PBEsol on HSE06 geometries predicts that the Te_Si-Al_Si complex in diamond cubic Si (Fd-3m) (charge 0, spin 1/2, about C3v symmetry, nucleus: Si with 4 Si at 2.36 Å, 4.26 Å from the atom with the most spin, mean of 3 alike) (remark: the cell is far too small for this state; rough, as it's sensitive to the k-mesh; the isotropic part lacks core polarization) has an isotropic ²⁹Si hyperfine coupling a of -12.8 MHz and an axial ²⁹Si hyperfine coupling b (A∥ = a + 2b) of 0.06 MHz.

PBEsol on HSE06 geometries predicts that the N_i-Cl_C complex in 4H-SiC (P63mc) (4H polytype, charge -1, spin 1/2, on the hexagonal site of C, about Cs symmetry, nucleus: Si with 4 C at 1.84 to 1.90 Å and 1 Si at 2.51 Å, 2.51 Å from the atom with the most spin, mean of 2 alike) (remark: rough, as it's sensitive to the k-mesh; the isotropic part lacks core polarization) has an isotropic ²⁹Si hyperfine coupling a of -30.9 MHz and an axial ²⁹Si hyperfine coupling b (A∥ = a + 2b) of -1.37 MHz.